Simulation summary

Calculations on ordered Sn0.2Ge0.2Si0.6 (R3m) (+1% equibiaxial strain in (0001)) with PBEsol yield an out-of-plane strain normal to (0001) of -0.438 %.
Calculations on WTiSSe3 (P3m1) (-4.5% equibiaxial strain in (0001)) with PBE+D3(BJ) yield an out-of-plane strain normal to (0001) of 2.361 %.
With PBE, we obtain for Ti3C2Si (P6_3/mmc) (-1.6% equibiaxial strain in (0001)) an out-of-plane strain normal to (0001) of 0.914 %.
With PBE, we obtain for In4P2AsSb (R3m) (+0.8% equibiaxial strain in (0001)) an out-of-plane strain normal to (0001) of -0.442 %.
With PBEsol, we obtain for InAlPAs (R3m) (+1% equibiaxial strain in (0001)) an out-of-plane strain normal to (0001) of -0.568 %.
Calculations on In3Al2As2Sb3 (R3m) (+1% equibiaxial strain in (0001)) with PBE yield an out-of-plane strain normal to (0001) of -0.540 %.
Calculations on La5YO9 (R3) (+1.2% equibiaxial strain in (0001)) with PBE yield an out-of-plane strain normal to (0001) of -1.410 %.
With PBEsol, we obtain for zinc monosulfide (ZnS) (P6_3mc) (+1% equibiaxial strain in (0001)) an out-of-plane strain normal to (0001) of -0.707 %.
With PBEsol, we obtain for HgZnSSe (P3m1) (+0.8% biaxial strain in the (0001) plane) an out-of-plane strain normal to (0001) of -0.592 %.
Calculations on Ga2AlN3 (R3) (+2.4% equibiaxial strain in (0001)) with PBE yield an out-of-plane strain normal to (0001) of -1.121 %.
With PBEsol, we obtain for ordered Sn0.25Ge0.625Si0.125 (P3m1) (-0.8% equibiaxial strain in (0001)) an out-of-plane strain normal to (0001) of 0.296 %.
Calculations on Ga5AlN4P2 (P3m1) (-1.5% equibiaxial strain in (0001)) with PBE yield an out-of-plane strain normal to (0001) of 0.794 %.
Calculations on Cr2WMoN4 (P3m1) (+1.6% equibiaxial strain in (0001)) with PBE yield an out-of-plane strain normal to (0001) of -0.792 %.
Calculations on Janus SnSSe (P3m1) (+1.2% biaxial strain in the (0001) plane) with PBE+D3(BJ) yield an out-of-plane strain normal to (0001) of -1.283 %.
Calculations on MoWS2Te2 (P-6m2) (+0.75% equibiaxial strain in (0001)) with PBE+D3(BJ) yield an out-of-plane strain normal to (0001) of -0.283 %.
Calculations on ordered Ga0.5Al1.5O3 (R3) (-1.5% equibiaxial strain in (0001)) with LDA yield an out-of-plane strain normal to (0001) of 0.886 %.